Simulation summary

r2SCAN meta-GGA gives a Zn atom (bonded to 4 O; 3.07 Å from the defect) at an O vacancy (charge 0; the missing O was bonded to 2 Ga and 1 Zn; nearest metals Ga at 1.5 Å, Ga at 1.6 Å, Zn at 1.9 Å, Zn at 3.1 Å and Ga at 3.7 Å) in InGaZnO4 (amorphous, low density, 5.24 g/cm³) (remark: such values missed their lab check; a learned potential made the glass) an electric quadrupole interaction constant C_Q(⁶⁷Zn) of 29.0 MHz and an asymmetry parameter of the nuclear quadrupole interaction of 0.80.